We ran GGA-PBE on KLaSi4 (Pmmm, No. 47) ((100) in-plane biaxial strain of +2%) and found that its a-axis lattice constant is 3.938 Å, its lattice constant b is 4.771 Å, its c is 7.555 Å, its theoretical density is 3.397 g/cm3, its average nearest-neighbor distance ⟨dNN⟩ is 2.679 Å and its shortest La nearest-neighbour distance is 3.309 Å. When SnSSe (P63mc) is calculated with PBE+D3(BJ), the theoretical density is 5.575 g/cm3, the average nearest-neighbor distance ⟨dNN⟩ is 2.704 Å, the a-axis lattice constant is 3.711 Å, the c is 11.48 Å and the average Sn-site bond length (6 nearest neighbors) is 2.718 Å. We ran GGA-PBE on dimolybdenum carbide (Pbcn, No. 60) (at 7.5 GPa) and found that its density of electronic states g(E) within roughly 0.4 eV on either side of the Fermi level is 0.572 states/eV per atom. When bismuth(III) arsenate (I41/a, No. 88) is calculated with HSE06@PBE, the calculated band gap is 4.15 eV.